First-principles data

compound & symmetry & functional & average DOS within approximately ±0.4 eV of the Fermi level [states/eV per atom] \\
\hline
trigonal MoO$_{9}$ReW & P3m1 & DFT (PBE) & 0.142 \\
MoGeSi & P21/m & DFT (PBEsol) & 0.132 \\